First-principles data

formula  symmetry  case  theory  remark  isotropic ¹⁷O hyperfine coupling a [MHz]  axial ¹⁷O hyperfine coupling b (A∥ = a + 2b) [MHz]  quadrupole coupling eQVzz/h of ¹⁷O [MHz]  field-gradient asymmetry η  net spin on the atom (in its Voronoi cell) [electrons]  net s spin on the atom (in its PAW sphere) [electrons]
monoclinic HfO2  P21/c  C on O's site next to Mg on Hf's site, charge 0, spin 1, on the O site with 3 Hf at a mean 2.08 Å, about C1 symmetry, nucleus: O with 1 C at 1.33 Å, 1 Mg at 2.15 Å and 2 Hf at 2.18 to 2.73 Å, 1.33 Å from the atom with the most spin  HSE06  the ground state is unsure  -14.3  12.5  -6.02  0.39  0.284  0.005